DFT results

formula & space group & system & functional & result \\
\hline
Nb$_2$InScO$_8$ & P2 & 1 + 1 superlattice & PBEsol & G$_H$ 66.76 GPa; E$_{Hill}$ 177.9 GPa; maximum phonon frequency at Γ (simulation cell) 796.9 cm⁻¹; Poisson's ratio (Voigt–Reuss–Hill average) 0.332; polycrystalline longitudinal sound velocity 6.923 km s⁻¹; speed of sound (shear waves, polycrystal) 3.472 km s⁻¹ \\
NbS2H & R3m & - & rVV10 & G$_H$ 33.86 GPa; E$_{Hill}$ 85.11 GPa; elastic stiffness constant C$_{11}$ 215.2 GPa; elastic stiffness constant C$_{12}$ 69.93 GPa; elastic stiffness constant C$_{13}$ 12.55 GPa; elastic stiffness constant C$_{33}$ 50.83 GPa \\